Computed values

formula; space group; case; functional; remark; result; expt.
FeWO4Cl; P4/nmm; sheet, 2 layers; PBEsol+U; not the ground state; VBM depth below vacuum 8.2 eV; -
triclinic Ag₂Zn₂AlGaSe₆; P1; -; PET-OMAD-S (machine-learned potential); -; "G_H 21.40 GPa; VRH Young's modulus 57.29 GPa; highest phonon frequency at q = 0 for the cell used in the calculation 370.7 cm^-1; AgZnGaSe₃–AgZnAlSe₃ mixing energy (Cm endmembers as reference) 0.288 meV atom⁻¹; polycrystalline Poisson's ratio ν (Hill average) 0.339; longitudinal acoustic velocity (polycrystalline average) 4.039 km/s"; -
α-PbO2-type SnO₂; -; -; BEEF-vdW; doubtful: it includes the strain energy of another functional's geometry; ΔE_f -1.6 eV per atom; SnO2 (P42/mnm): formation enthalpy -579 kJ/mol (298 K)
cubic HgF₂(110) slab; -; 9.8 Å film; r²SCAN+SOC; -; electron affinity 6.0 eV; -
rhombohedral TaVCrC₂(112̄0) slab; R3m; 4.5 Å film; HISS; -; workfunction 3.8 eV; -
monoclinic Ca₃Pt₄Ga₂(010) slab; C2/m; 6.4 Å film; DFT-HSE06; -; workfunction 3.7 eV; -
monoclinic Ca₂ZrSnP₄; P2/m; -; revTPSS; doubtful: it includes the strain energy of another functional's geometry; ΔE_f -0.9 eV per atom; -
GdPdAl; -; (101̄0)-oriented slab, about 12 Å thick; DFT-PBEsol; -; "average DOS within approximately ±0.2 eV of the Fermi level 0.917 states/eV per atom; spin polarization near the Fermi level -12.70 %; maximum site-projected spin moment 6.997 μ_B"; -
monoclinic Hf₃TiBr₁₀I₂; Cm; -; DFT (LDA); -; "average DOS within approximately ±0.4 eV of the Fermi level 0.372 states/eV per atom; spin polarization near the Fermi level 44.38 %; maximum site-projected spin moment 0.744 μ_B"; -
Hf2S3Se; Pm; sheet, 1 layer; HISS+SOC; -; VBM depth below vacuum 6.9 eV; -
Nb₅Al₃; -; (101)-oriented slab, about 11 Å thick, with Zr for the outermost Nb; DFT (LDA); -; average DOS within approximately ±0.2 eV of the Fermi level 0.899 states/eV per atom; -
hexagonal Sc₂RhGa₃(101̄0) slab; P6₃/mmc; 9.1 Å film; DFT-HSE06; -; average DOS within approximately ±0.2 eV of the Fermi level 0.406 states/eV per atom; -